Simulation summary

## PoSe₃ in Im3̄m, In_Po defect, 1 in 16
optPBE-vdW results
remark: doubtful: the k-mesh, or the interpolation on it, may be too coarse
density of states N(E) averaged over approximately E_F ± 0.4 eV: 0.496 states/eV per atom

## TiNbAl₂ in P4/mmm, neutral v_Nb defect, 32-atom cell
HSE06 results
density of states N(E) averaged over approximately E_F ± 0.4 eV: 0.468 states/eV per atom

## La4Co2PdAuC2 in I4/mmm
HSE06 results
polycrystalline transverse sound velocity: 2.201 km s⁻¹
Debye temperature from elastic constants: 268.3 K

## Au₃Al₂ in Pnma, (1 0 0) slab, 6.0 Å film
PBEsol results
density of states N(E) averaged over approximately E_F ± 0.2 eV: 0.393 states/eV per atom

## BaMg₂Ge₂ in I4/mmm, Li_Mg defect, 1 in 10
LDA results
density of states N(E) averaged over approximately E_F ± 0.4 eV: 0.331 states/eV per atom

## Bi₅Sb₇ in Cm, (0 1 0) slab, 19.9 Å film
HSE06 results
theoretical E_g: 0.45 eV

## GdPdSb, (101̄0) slab, about 8 Å thick, with Au for the outermost Pd
PBEsol results
total magnetic moment per atom: 2.40 Bohr magnetons per atom

## MnFePtAl₃ in I4/mmm
PBEsol+DMFT results
maximum long-time d-shell magnetic moment in the paramagnetic phase: 1.570 μB
maximum instantaneous local moment of a d shell: 2.313 μB
ratio of the quasiparticle effective mass to the band mass: 2.489